formula, space group, system, experiment, functional, remark, ε(0)
SiO2, Ibam, -3.6% biaxial strain in the (010) plane, unstrained SiO2 (phase not stated): static permittivity = 3.9, r2SCAN+D4, -, 4.7
LiNa2Sb, #216, -, -, DFT (PBEsol), doubtful, 20.1
Sr4SbBiO, #107, -, -, r2SCAN meta-GGA, doubtful: two programs disagree under PBEsol, 17.7
Ca2SeF2, #139, -, -, r2SCAN meta-GGA, -, 14.4
HfSc2SrO6, #146, -, -, DFT (PBEsol), -, 18.1
LaCsS2, #160, -, -, r2SCAN meta-GGA, -, 12.2
Ag2SeI4, #87, -, -, r2SCAN meta-GGA, -, 13.2
Al3InP3As, #25, -, -, r2SCAN meta-GGA, -, 10.4